According to GGA-PBEsol, Ta substituting for Sr in orthorhombic strontium rhodium boride SrRh2B2 in Fddd (1 in 8) has a D(E) averaged from about 0.4 eV below to about 0.4 eV above E_F of 0.359 states/eV per atom.